## VSn2 in I4/mcm
r2SCAN meta-GGA results
per-atom electron population of the occupied V(3d) states: 4.0
centroid of the occupied V 3d PDOS (EF = 0): -1.47 eV
per-atom electron population of the occupied Sn(5s) states: 1.5
centroid of the occupied Sn 5s PDOS (EF = 0): -7.01 eV
per-atom electron population of the occupied Sn(5p) states: 2.6
centroid of the occupied Sn 5p PDOS (EF = 0): -3.04 eV

## Zr4MoIn3 in P4/mmm
r2SCAN meta-GGA results
per-atom electron population of the occupied In(5p) states: 2.3
centroid of the occupied In 5p PDOS (EF = 0): -2.75 eV

## Cu3Au2Zn3 in Pmmm
r2SCAN meta-GGA results
per-atom electron population of the occupied Cu(3d) states: 9.8
centroid of the occupied Cu 3d PDOS (EF = 0): -3.00 eV
per-atom electron population of the occupied Au(5d) states: 9.8
centroid of the occupied Au 5d PDOS (EF = 0): -5.42 eV
per-atom electron population of the occupied Zn(3d) states: 10
centroid of the occupied Zn 3d PDOS (EF = 0): -7.87 eV

## double perovskite NaLa2OsO6
r2SCAN meta-GGA results
per-atom electron population of the occupied La(5d) states: 1.1
centre of gravity of the occupied La 5d states with respect to the top of the valence band: -3.85 eV
per-atom electron population of the occupied La(4f) states: 0.2
centre of gravity of the occupied La 4f states with respect to the top of the valence band: -2.86 eV
per-atom electron population of the occupied Os(5d) states: 5.2
centre of gravity of the occupied Os 5d states with respect to the top of the valence band: -4.35 eV